DFT results

crystal, symmetry, lab value, functional, result
BaOsF6 (barium osmium fluoride), No. 148, -, r2SCAN shifted to the HSE06 gap, refractive index at long wavelengths 1.65; electronic permittivity 2.72; refractive index at 589 nm 1.72; birefringence at long wavelengths 0.035; birefringence at 589 nm 0.029; onset of direct absorption at 1 per μm 2.30 eV
Li2BaSnSe4 (lithium barium tin selenide), No. 121, -, r2SCAN+rVV10 shifted to the HSE06 gap, refractive index at long wavelengths 2.34; electronic permittivity 5.45; refractive index at 589 nm 2.49; birefringence at long wavelengths 0.042; birefringence at 589 nm 0.059; onset of direct absorption at 1 per μm 3.36 eV
TiW3(PO4)6, No. 1, -, r2SCAN+U shifted to the HSE06 gap, refractive index at long wavelengths 1.91; electronic permittivity 3.65; refractive index at 589 nm 1.93; birefringence at long wavelengths 0.059; birefringence at 589 nm 0.142; onset of direct absorption at 1 per μm 1.32 eV
CaMnF4 (calcium manganese fluoride), No. 15, -, r2SCAN+U shifted to the HSE06 gap, refractive index at long wavelengths 1.49; electronic permittivity 2.21; refractive index at 589 nm 1.49; birefringence at long wavelengths 0.009; birefringence at 589 nm 0.010; Abbe number 87
BaV3O8 (barium vanadium oxide), No. 2, -, r2SCAN+U shifted to the HSE06 gap, refractive index at long wavelengths 2.15; electronic permittivity 4.60; refractive index at 589 nm 2.23; birefringence at long wavelengths 0.101; birefringence at 589 nm 0.117; Abbe number 17
Sr2SnO4, Pbam, -, r2SCAN shifted to the HSE06 gap, refractive index at long wavelengths 1.88; electronic permittivity 3.52; refractive index at 589 nm 1.91; birefringence at long wavelengths 0.044; birefringence at 589 nm 0.047; Abbe number 36
RbCrSnCl6, P312, -, r2SCAN+U+rVV10 shifted to the HSE06 gap, refractive index at long wavelengths 1.84; electronic permittivity 3.38; refractive index at 589 nm 1.90; birefringence at long wavelengths 0.078; birefringence at 589 nm 0.095; Abbe number 17
SrAgSb, P63/mmc, -, r2SCAN+rVV10 shifted to the HSE06 gap, refractive index at long wavelengths 3.49; electronic permittivity 12.2; refractive index at 589 nm 4.45; birefringence at long wavelengths 0.535; birefringence at 589 nm 0.227; onset of direct absorption at 1 per μm 1.02 eV
C5H3N2S2, No. 4, -, r2SCAN+rVV10 shifted to the HSE06 gap, refractive index at long wavelengths 2.34; electronic permittivity 5.49; birefringence at long wavelengths 0.295; birefringence at 589 nm 2.056; onset of direct absorption at 1 per μm 1.60 eV; calculated onset above band gap 0.06 eV
Tl2AsF5, No. 63, -, r2SCAN+rVV10 shifted to the HSE06 gap, refractive index at long wavelengths 1.86; electronic permittivity 3.47; refractive index at 589 nm 1.90; birefringence at long wavelengths 0.080; birefringence at 589 nm 0.088; Abbe number 29
Y3PdO6, R-3, -, r2SCAN shifted to the HSE06 gap, refractive index at long wavelengths 2.10; electronic permittivity 4.42; refractive index at 589 nm 2.22; birefringence at long wavelengths 0.001; birefringence at 589 nm 0.027; onset of direct absorption at 1 per μm 2.45 eV
K2HfTiO5, Cmc21, -, r2SCAN shifted to the HSE06 gap, refractive index at long wavelengths 1.84; electronic permittivity 3.38; refractive index at 589 nm 1.87; birefringence at long wavelengths 0.016; birefringence at 589 nm 0.020; Abbe number 38
CaTiO3 (calcium titanium trioxide), No. 99, "CaTiO3 (Pnma): electronic permittivity = 6 (square of refractive index); CaTiO3 (perovskite, Pnma): refractive index = 2.34 (natural mineral); CaTiO3 (perovskite, orthorhombic, Pnma): size of the birefringence = 0.002 (single crystal, at 589 nm)", r2SCAN shifted to the HSE06 gap, refractive index at long wavelengths 2.12; electronic permittivity 4.51; refractive index at 589 nm 2.19; birefringence at long wavelengths 0.021; birefringence at 589 nm 0.031; Abbe number 25
K2FeGeTe4, No. 121, -, r2SCAN+rVV10 shifted to the HSE06 gap, refractive index at long wavelengths 2.85; electronic permittivity 8.13; refractive index at 589 nm 2.72; birefringence at long wavelengths 1.007; birefringence at 589 nm 0.288; onset of direct absorption at 1 per μm 1.50 eV
SrSb2B4O12, No. 15, -, r2SCAN shifted to the HSE06 gap, refractive index at long wavelengths 1.71; electronic permittivity 2.91; refractive index at 589 nm 1.72; birefringence at long wavelengths 0.083; birefringence at 589 nm 0.086; Abbe number 59
YMgGaS4 (yttrium magnesium gallium sulfide), No. 74, -, r2SCAN shifted to the HSE06 gap, refractive index at long wavelengths 2.39; electronic permittivity 5.70; refractive index at 589 nm 2.50; birefringence at long wavelengths 0.022; birefringence at 589 nm 0.072; onset of direct absorption at 1 per μm 1.59 eV